We ran MACE-MPA-0 (machine-learned potential) on Hf substituting for vanadium (Hf_V) (site 1 of 3) in V5S8 (C2/m) (1 in 10) and found that its substitutional energy is -1.35 eV.

When La substituting for Sr (LaSr) in Sr2Cu3InSn4 (C222) (1 in 6) is calculated with DFT-PBEsol, the substitutional energy is -0.46 eV.

We ran r2SCAN+rVV10 on Re substituting for Ge in Mn2CoGe (F-43m) (1 in 8) (remark: doubtful) and found that its substitutional energy is 0.81 eV.

We ran PET-OMAD-S (machine-learned potential) on Cu substituting for Au (CuAu) (next to 10 Au and 2 Sn) in zeta′-Au5Sn (1 in 20) and found that its substitutional energy is 0.08 eV.

We ran DFT-HSE06 on Sc substituting for Ti (site 1 of 3) in Ti5Ta3C4 (R3m) (1 in 20) (remark: doubtful) and found that its substitutional energy is 0.45 eV.

We ran TM on Hf substituting for vanadium (Hf_V) in α-Zn3V2O8 (1 in 4) (remark: doubtful: it includes the strain energy of another functional's geometry) and found that its substitutional energy is -0.12 eV.

We ran PET-MAD-S 1.6 (machine-learned potential) on Al substituting for Ga (AlGa) in Fr2RbGaF6 (Fm-3m) (1 in 4) and found that its substitutional energy is -3.58 eV.

We ran TM on Nb substituting for Co in Co3Si (P63/mmc) (1 in 18) (remark: doubtful: it includes the strain energy of another functional's geometry) and found that its substitutional energy is 0.30 eV.